DFT results

Q: What does ωB97X-D3(BJ) give for the reaction of GeClI3 with HI to form GeI4 and HCl in the gas phase?
A: The length of the new germanium–iodine bond in the first reaction product is 2.47 angstrom, the Mayer bond order of the new Ge-I bond in the first product is 1.08, the Hirshfeld charge q(Ge) in the first product is 0.21 e, the length of the newly formed H–Cl bond in the second product is 1.28 angstrom and the Mayer bond order of the new H-Cl bond in the second product is 0.99.